CdPbSnS₃ (Pmn2₁, no. 31) | rev-vdW-DF2 | energy of formation -0.6 eV per atom
AgHg₂ScSe₃S (Cm, no. 8) | r2SCAN+rVV10 | volume 27 Å³ per atom
BAl₆Sb₃As₄ (C2/m, no. 12) | hybrid DFT (HSE06) | energy of formation 0.1 eV per atom
Sc₃ZnAl₂ (P4/mmm, no. 123), biaxial ε∥ = -3%, (110) plane | DFT (r2SCAN) (remark: without LO-TO splitting) | top optical phonon 326 cm⁻¹
LiScPb₂O₆ (R3, no. 146), +1.6% [112̄0] uniaxial strain, lateral dimensions fixed | MACE-MPA-0 (machine-learned potential) | energy relative to the unstrained cell 1.703 meV/atom | uniaxial stress, positive in tension 2.579 GPa
Ti₃S₂Te₄ (P3m1, no. 156), at 6 GPa | BEEF-vdW | volume 22 Å³ per atom
Li₂CaMgBr₄Cl₂ (P1, no. 1) | PET-MAD-S 1.6+D3(BJ) (machine-learned potential) | volume 24 Å³ per atom
trigonal BaSi2 (P-3m1), -0.75% biaxial strain in the (10-10) plane | SOGGA | lowest optical phonon at the zone centre (negative if imaginary) 151.1 cm⁻¹
Ba₄Pt (P2/m, no. 10) | GAM | density of states within about 0.2 eV of the Fermi level 0.880 states/eV per atom
Cu₃ZnO₄ (P4̄3m, no. 215) | DFT-PBEsol | bulk modulus 153 GPa
Ge₄S₃Te (C2/m, no. 12) | GW (G0W0@r2SCAN) | calculated smallest direct gap 0.196 eV
γ-TiCu (P4/nmm, no. 129), biaxial ε∥ = -1.2%, (100) plane | DFT (r2SCAN) (remark: without LO-TO splitting) | top optical phonon 318 cm⁻¹